Within DFT-LDA, cadmium on the indium site (site 2 of 3) in ordered Mg0.5Zn1.5LaIn2 in C222, #21 (1/12 substitution) is found to have an electronic DOS in a window of about ±0.4 eV centered on the Fermi energy of 0.355 states/eV per atom.
V4GaC2 in Cmcm, #63 was studied in optPBE-vdW, where its electronic DOS in a window of about ±0.4 eV centered on the Fermi energy equals 0.653 states/eV per atom.
Neutral boron at an interstitial site in Au5InGe in P4/mmm, #123 (28-atom supercell) was studied in HISS, where its electronic DOS in a window of about ±0.4 eV centered on the Fermi energy equals 0.253 states/eV per atom.
A neutral selenium vacancy (next to 2 Mo and 1 Re) in TaMo2ReSe8 in Pmm2, #25 (24-atom supercell) was studied in r2SCAN+rVV10, where its electronic DOS in a window of about ±0.4 eV centered on the Fermi energy equals 0.327 states/eV per atom and its largest single-site spin moment (m_max) equals 0.557 Bohr magnetons.
Tin on the aluminum site (next to 6 Al, 3 Ta and 3 Zr) in Zr3Ta3Al2C4 in P3m1, #156 (1/6 substitution) was studied in DFT (PBEsol), where its electronic DOS in a window of about ±0.4 eV centered on the Fermi energy equals 0.309 states/eV per atom.
Within DFT (PBEsol), zinc on the arsenic site (site 2 of 3) in La2AgCu3As4 in C222, #21 (1/12 substitution) is found to have an electronic DOS in a window of about ±0.4 eV centered on the Fermi energy of 0.222 states/eV per atom.
Pd5SnTeSe in Cmmm was studied in DFT-LDA, where its electronic DOS in a window of about ±0.4 eV centered on the Fermi energy equals 0.439 states/eV per atom.
Zr substituting for Ti in SrTiIr in P4/nmm (1 in 8) was studied in DFT (PBEsol), where its electronic DOS in a window of about ±0.4 eV centered on the Fermi energy equals 0.922 states/eV per atom.
Within r2SCAN+SOC, tantalum on the niobium site (site 1 of 2) in Nb4B2SnAs in P-6m2, #187 (1/16 substitution) is found to have an electronic DOS in a window of about ±0.4 eV centered on the Fermi energy of 0.338 states/eV per atom.
Within HSE06 hybrid DFT, Au substituting for Rh in La2Rh3Ni in R-3m (1 in 12) is found to have an electronic DOS in a window of about ±0.4 eV centered on the Fermi energy of 0.499 states/eV per atom.
Within SCAN+rVV10, a neutral zirconium vacancy in Zr2MoB6 in P6/mmm, #191 (27-atom supercell) is found to have an electronic DOS in a window of about ±0.4 eV centered on the Fermi energy of 0.281 states/eV per atom.
Within HSE06 hybrid DFT, cadmium on the gold site (11-fold site) in Au4Ag7 in P-6m2, #187 (1/16 substitution) is found to have an electronic DOS in a window of about ±0.4 eV centered on the Fermi energy of 0.247 states/eV per atom.